ωB97M-V//ωB97X-D3(BJ) gives gaseous W(vinyl)Cl5 (name: pentachloro(vinyl)tungsten) (remark: not checked against measurements) a vertical ionization energy of 10.08 eV, an adiabatic ionization energy (AIE) including structural rearrangement of the cation of 7.25 eV and an electron affinity at the fixed neutral geometry of 3.77 eV.

r²SCAN gives an O atom (bonded to 3 Ga; 2.55 Å from the defect) at interstitial H (charge +1; as a hydroxyl; nearest metals Ga at 2.5 Å, Ga at 2.5 Å, Ga at 2.7 Å, Ga at 2.8 Å and Ga at 3.1 Å) in amorphous InGaO_x (In/Ga = 1/5) (remark: such values missed their lab check; a learned potential made the glass) an electric quadrupole coupling constant C_Q of the O-17 nucleus of 4.99 MHz and a η (EFG) of 0.27.

r²SCAN predicts that wurtzite-structure AlN with 8.33% of its cation sites occupied by Sc ((0001) thin film under +3% biaxial strain, one quasirandom Al44Sc4N48 supercell) (remark: not checked against measurements) has an ε_11^S (static, ⊥ c) of 8.78 and a κ_33 (static, fixed strain) of 10.99.

HSE06 on r2SCAN+rVV10 geometries predicts that non-polar orthorhombic (Pbcn) HfO2 with Ba on 3.12% of the cation sites and compensating vacancies on 1.56% of the O sites (clamped to the polar phase's (001) plane at -1% biaxial strain, in its own lowest orientation, one quasi-random Hf31BaO63 cell) (remark: not checked against measurements) has a computed bandgap (counting any defect levels) of 5.6 eV.

HSE06 (relaxed in HSE06) gives one F atom replacing one O atom in amorphous In-Ga-Zn oxide (In:Ga:Zn atomic ratio 3:2:1) (at an O site originally bonded to Ga at 1.88 Å, Zn at 2.15 Å, In at 2.17 Å, Ga at 2.25 Å) (remark: a learned potential made the glass; not checked against measurements; one site in one model) a trap depth E_c − E_t (+1/−1) of -0.37 eV.

r2SCAN+rVV10 predicts that one rhodium atom on free-standing monolayer 1H-WS2 with oxygen in place of one sulfur of the upper face (at the site where it settles coming from above) (remark: this method missed its lab check) has a vertical displacement from the sheet midplane, upward positive of 2.65 Å.

PBE0-D3(BJ) gives the gas-phase reaction Ir(acac)(cod) → Ir(CH3)(cod) + CH3C(O)CHCO (acac: acetylacetonate, cod: 1,5-cyclooctadiene) (remark: not checked against measurements) a ΔH_r(T = 298 K) of 316.5 kJ mol⁻¹ and an entropy change on reaction at a temperature of 298 K and a pressure of 1 bar of 226 J/(mol K).

HSE06 on r2SCAN+rVV10 geometries gives wurtzite-structure AlN with 16.7% of its cation sites occupied by Sc ((0001) thin film under -1% biaxial strain, one quasirandom Al40Sc8N48 supercell) (remark: this method missed its lab check) a computed bandgap (counting any defect levels) of 5.4 eV.

HSE06 predicts that H in an interstitial position in zinc-blende aluminum phosphide (charge state +1) (remark: rough, as an atom is too loosely held to be harmonic) has a minimum principal value of the onsite force-constant tensor Φ_ii of the hydrogen atom of 0.4 eV/Å², an on-site IFC of H (intermediate axis) of 0.7 eV/Å² and an on-site IFC of H (stiffest axis) of 20.8 eV/Å².

rev-vdW-DF2 predicts that the decomposition of chemisorbed or physisorbed CH3C(CH)NCHCHNC(CH3)CH3 to surface-bound CH3C(CH)NCHCHNC(CH2)CH3 and H on Al/Ni-terminated NiAl(110) (remark: not checked against measurements) has a reaction energy with each species adsorbed separately of 0.14 eV.

r2SCAN+rVV10 predicts that the reaction Hf(NEtMe)4 → HfC12H32N4(H)* (in which the surface's O-H bond parts, with what it took from the surface in brackets; Hf(NEtMe)4 = tetrakis(ethylmethylamido)hafnium) at a full inhibitor layer of acetylacetone (enol) (bound by Hacac + OH* → C5H7O2* + H2O; 3.3 per nm²) on OH-terminated amorphous HfO2 (6.7 OH nm⁻²) (slab cell with a surface area of 1.19 nm²) (remark: not checked against measurements; a product has no bond to the surface, and might desorb; one patch of a glass that a learned potential made) has a ΔE_r for forming the adsorbed products from the non-interacting reactants of 0.48 eV.

r²SCAN gives an In atom (bonded to 6 O; 3.96 Å from the defect) at interstitial H (charge -1; as H on metal; nearest metals In at 1.9 Å, In at 2.0 Å, Ga at 3.2 Å, Ga at 3.3 Å and In at 3.3 Å) in amorphous indium gallium zinc oxide with an atomic ratio of In:Ga:Zn = 2:1:1 (remark: such values missed their lab check, which had only other elements; a learned potential made the glass; usually not the lowest form at this charge) a QCC C_Q for In-115 of -191 MHz and a η (EFG) of 0.59.

HISS gives a Ga dangling bond (backed by three N) with added OH near the interface of SiO2 on the polar faces of GaN (SiO2/GaN interface 1, gallium-polar (0001) orientation of the GaN, 0.7 Å into the GaN) (remark: one site in one model; shallow levels aren't counted; a lower structure may be missing; the passivant also bonds to other atoms; the defect moves or rebonds away from this site) a lowest-energy charge state with the Fermi level at the GaN valence band edge of 2 e and a thermodynamically stable charge state at E_F = E_CBM in GaN of 0.00 e.

HSE06 predicts that As at the O position in sinoite (disilicon dinitride oxide) (μ_i = μ_i(pure element) for every species) (remark: not checked against measurements) has a midgap formation energy of 7.20 eV, an energetically most favorable charge state, Fermi level halfway between VBM and CBM of -1 e, a ΔE_f(q = +3) with the Fermi energy at the VBM of 4.59 eV, a ΔE_f(q = +2) with the Fermi energy at the VBM of 5.14 eV, a ΔE_f(q = +1) with the Fermi energy at the VBM of 5.92 eV and a ΔE_f(q = 0) with the Fermi energy at the VBM of 7.32 eV.

a collision-limit estimate on r2SCAN-D4//PBE0-D3(BJ) with Lindemann falloff gives the gas-phase reaction CH3CCCCH → CH2CCCCH + H (remark: not checked against measurements) an upper-limit log10 k (k in s⁻¹) at 300 °C with 100 Pa of N2 as bath gas of -13.2.

ωB97M-V//r2SCAN+rVV10 predicts that iPrOH adsorbed on dried amorphous SiO2, with strained, exposed Si and 1.4 free OH per nm² (associative (non-dissociative) adsorption at 0.69 nm⁻²) (remark: the same calculation in r2SCAN+rVV10 missed its lab check; one small patch, and a learned potential made the glass; the surface is metastable, as it has a lower form; at best metastable, as a reacted form is lower in r2SCAN+rVV10) has an electronic adsorption energy ΔE_ads, exothermic negative of -1.49 eV.

RPBE + dilute-defect thermodynamics predicts that interstitial Zr in zirconium disilicide (space group Cmcm) (lowest-energy non-dumbbell interstitial found, in an open site) (remark: not checked against measurements) has an effective formation energy at 300 °C in the stoichiometric crystal of 5.80 eV, an Arrhenius formation energy at 300 °C in Si-rich material (0.2 at.% excess Si) of 6.83 eV and an Arrhenius formation energy at 300 °C in Zr-rich material (0.2 at.% excess Zr) of 3.76 eV.

ωB97M-V/SMD//B3LYP-D4 predicts that the aqueous SiF3-OSi(OH)3 + HF2⁻ reaction (Si–O cleavage, SiO2 cluster model) (microsolvated by 3 extra waters, 1 mol/L etchant, associative route) (remark: this method missed its lab check; the change with temperature is unreliable) has a Δ‡G at 80 °C (greatest increase from the reactants or any preceding local minimum) of 24.4 kJ mol⁻¹ and a log10 of the per-bond transition state theory rate in s⁻¹ at 80 °C in 1 M etchant of 9.3.

r2SCAN-D4//PBE0-D3(BJ) predicts that the gas-phase reaction Si2H6 + NH3 → SiH3(NH2) + SiH4 (remark: not checked against measurements) has a 298 K reaction enthalpy of -38.1 kJ mol⁻¹.

rev-vdW-DF2 gives a 6-atom Au cluster on the bare, p(2×2)-reconstructed Ge(100) surface with buckled dimers (best structure from the search, no reaction with the substrate) (remark: the same calculation in r2SCAN+rVV10 missed its lab check; rests on an intact structure that is metastable against reacting with the surface) an energy per atom above the bulk-metal reference of 0.26 eV, an average binding energy per atom of the supported cluster, free-atom reference (positive = bound) of 3.11 eV, an energy to split into supported clusters of 4 and 2 atoms of 0.87 eV and an energy to split into supported clusters of 3 and 3 atoms of 0.68 eV.

ωB97M-V with measured sublimation enthalpies predicts that the reaction Ir(CH2CHCHCH2)Cp(g) + 7/2 H2(g) → Ir(s) + 9/2 C2H4(g) (remark: this method missed its lab check) has a reaction enthalpy at 298 K of -0.43 eV.

LAK gives a stack of monoclinic HfO2(010) between TiN(001) electrodes with 3.7 more O per nm² (interface (2)) (remark: one small model of the interface; the same calculation in HSE06 failed its lab check on electron barriers) a metal/oxide valence band offset, E_F − E_V(oxide) of 2.99 eV.

GGA-PBEsol predicts that the interface between two L1_2-Al3Sc(111) slabs with 8.1 interfacial O atoms per nm² (lower layer first, close-packed directions parallel, aligned electrodes) (remark: the same calculation in r2SCAN missed its lab check; an idealized interface; a lower structure may exist) has a minimum work of separation of 1.49 J/m2.

ωB97X-D3(BJ) predicts that gaseous MoH2Cl4⁻ (doublet, rearranged, anion of: tetrachlorodihydridomolybdenum) has a smallest Mo–H separation of 1.827 Å and a smallest Mo–Cl separation of 2.312 Å.

scalar-relativistic Hartree-Fock predicts that an isolated pair of neutral Li and Y atoms (lowest electronic state found, relative to the separate atoms) (remark: not checked against measurements) has a pair interaction energy at an interatomic distance of 1.4 Å of 7.837 eV, a pair interaction energy at an interatomic distance of 1.5 Å of 5.619 eV, a pair interaction energy at an interatomic distance of 1.6 Å of 4.113 eV, a pair interaction energy at an interatomic distance of 1.8 Å of 2.291 eV, a pair interaction energy at an interatomic distance of 2 Å of 1.244 eV and a pair interaction energy at an interatomic distance of 2.2 Å of 0.588 eV.

scalar-relativistic LDA gives a pair of neutral Mg and Br atoms in vacuum (energies in the center-of-mass system, collision at zero impact parameter, lowest state found) (remark: not checked against measurements) a minimum internuclear distance at a collision energy of 1 eV of 1.732 Å, a minimum internuclear distance at a collision energy of 3 eV of 1.653 Å, a minimum internuclear distance at a collision energy of 10 eV of 1.479 Å, a minimum internuclear distance at a collision energy of 30 eV of 1.236 Å, a minimum internuclear distance at a collision energy of 100 eV of 0.926 Å and a minimum internuclear distance at a collision energy of 1000 eV of 0.4736 Å.

transition-state theory on r2SCAN+rVV10 gives the Mo monomer on Cu(100) with a quarter of the first-layer atoms replaced by Zn (remark: not checked against measurements; the added element's arrangement is assumed; the prefactor is assumed, and may be tenfold off) a site-exchange rate per path with a top-layer atom, 25 °C of 0.76 s⁻¹, a site-exchange rate per path with a top-layer atom, 100 °C of 250 s⁻¹, a site-exchange rate per path with a top-layer atom, 250 °C of 190000 s⁻¹ and a site-exchange rate per path with a top-layer atom, 400 °C of 7.3e+06 s⁻¹.

r2SCAN+rVV10 predicts that polar o-HfO2 with 12.5% of the cations replaced by Ti (film orientation (111), biaxial strain -2%, alloy model: one Hf28Ti4O64 SQS, domain state: single, tensor axes: 1 = long axis, 3 = P direction from the fluorite reference) (remark: not checked against measurements) has a d33,eff of a clamped film along the film normal of -2.44 pm/V.

rev-vdW-DF2 predicts that a pseudomorphic Pt film on Ag(110) (remark: the same calculation in r2SCAN+rVV10 missed its lab check on wetting) has a formation energy per atom of monolayer 1 relative to the unstrained bulk metal (negative = wetting) of 0.73 eV, an areal energy cost of depositing the first monolayer from the bulk metal (negative if favorable) of 0.98 J/m2 and an E_buried − E_overlayer per film atom, for the first monolayer under the top substrate layer of -0.57 eV.

GGA-PBEsol gives S-for-Cu substitution at the metastable Σ5 (310)[001] STGB of θ-CuAl2 (A = 0.91 nm² per solute) (remark: not checked against measurements) a Rice-Wang strengthening energy per solute atom (positive = strengthening, negative = embrittling), solute left at its as-cleaved site of -0.82 eV.

ωB97X-D3(BJ) gives the gas-phase oxidative addition Ir(EtCp) + NH3 → IrH(EtCp)(NH2) an activation entropy ΔS‡ at 298 K and 1 bar for the singlet pathway from isolated reactants of -170.9 J/(mol K) and a zero-point energy of the singlet transition state relative to the separated reactants of -0.8 kJ mol⁻¹.

r2SCAN+rVV10 predicts that the (110) 180° DW in the tetragonal phase of BaTiO3 (-1.5% biaxial strain, ⊥ P_s) (remark: not checked against measurements) has a computed bandgap (of a single domain, on the supercell's k-mesh) of 2.3 eV, a computed bandgap (with the walls, on the supercell's k-mesh) of 2.3 eV, a valence band maximum relative to that of a single domain of 0.00 eV and a ΔE_CBM (vs. single domain) of -0.01 eV.